ωB97M-V//ωB97X-D3(BJ) run on gaseous ScCp(SH), name: (cyclopentadienyl)(sulfanyl)scandium (remark: not checked against measurements) finished: adiabatic IP = 5.97 eV
PBE0-D3(BJ)//ωB97X-D3(BJ) run on gaseous Co(SiH3)(CO)3, name: tricarbonyl(silyl)cobalt (remark: not checked against measurements; the double hybrid and the other functionals disagree) finished: IE_ad (rearranged cation structure) = 7.35 eV, adiabatic electron affinity including structural rearrangement of the anion = 2.23 eV, vertical detachment energy (VDE) of the structurally rearranged anion = 2.88 eV